DFT results

## AuGa<sub>2</sub> (Fm-3m)
r²SCAN results
number of 5d electrons per gold atom in filled states: 9.4
mean energy of the filled gold 5d states measured from the Fermi level: -5.79 eV
number of 4s electrons per gallium atom in filled states: 1.2
mean energy of the filled gallium 4s states measured from the Fermi level: -6.32 eV
number of 4p electrons per gallium atom in filled states: 2.0
mean energy of the filled gallium 4p states measured from the Fermi level: -4.00 eV

## V5ZnAl4 (P4/mmm)
r²SCAN results
number of 3d electrons per vanadium atom in filled states: 4.0
mean energy of the filled vanadium 3d states measured from the Fermi level: -1.79 eV
number of 3d electrons per zinc atom in filled states: 9.9
mean energy of the filled zinc 3d states measured from the Fermi level: -7.47 eV
number of 3p electrons per aluminum atom in filled states: 2.4
mean energy of the filled aluminum 3p states measured from the Fermi level: -3.68 eV